Calculated properties

Q: What does DFT-PBE give for Nowotny–Juza MgLiAs (uniaxial [001] strain of +0.75%) (remark: without LO-TO splitting)?
A: The highest zone-center phonon is 313 cm-1.